KCuFeO$_{2}$F$_{2}$ (P4/nmm, tetragonal), couplings: orders-hse06, transition: Néel, kelvin: 300 / UppASD on a fit to orders in HSE06 / maximum magnon frequency ν$_{max}$ (T = 300 K): 35.7 THz / magnon linewidth at the top of the spin-wave spectrum (300 K): 9.5 THz / T_N used for spin dynamics: 367 K